DFT results

crystal	symmetry	system	method	remark	electron band mass [m_e]
In3GaP4	P-43m	-1.2% isotropic strain within the (111) plane	GGA-PBE	-	0.06
Ga5AlSb6	P3m1	-	r²SCAN+rVV10	-	0.07
Pt2SSe3	-	nanosheet	r²SCAN+rVV10	doubtful	0.38
Mg4TeSe3	R3m	-	revTPSS	-	0.20
Mg4Zn3O7	C2/m	C2/m chemical order, 52% hetero-pairs	GGA-PBEsol	-	0.27
cubic perovskite PbSnO3	Pm-3m	-	revTPSS	-	0.24
MgCdZnO3	P3m1	-2% isotropic strain within the (0001) plane	GGA-PBEsol	-	0.20
tantala	Cm	uniaxial strain ε = +1.5% along [001]	GGA-PBE	-	2.30